DFT results

Within r²SCAN, rubidium hexatitanate in #12 is found to have a mean Bader charge (Rb) of 0.87 e, a mean Bader charge (Ti) of 2.32 e and a mean Bader charge (O) of -1.21 e. C32H22Cl2N2O4Pd in #2 was studied in r2SCAN+rVV10, where its mean Bader charge (N) equals -1.24 e, its mean Bader charge (H) equals 0.13 e, its mean Bader charge (Pd) equals 0.75 e, its mean Bader charge (C) equals 0.15 e, its mean Bader charge (O) equals -1.23 e and its mean Bader charge (Cl) equals -0.56 e. In1 Pt5 Zn4 in #123 was studied in r²SCAN, where its mean Bader charge (Pt) equals -0.71 e, its mean Bader charge (Zn) equals 0.67 e and its mean Bader charge (In) equals 0.85 e. Ac1 Au2 Pd3 in #191 was studied in r²SCAN, where its mean Bader charge (Ac) equals 1.91 e, its mean Bader charge (Pd) equals -0.29 e and its mean Bader charge (Au) equals -0.52 e.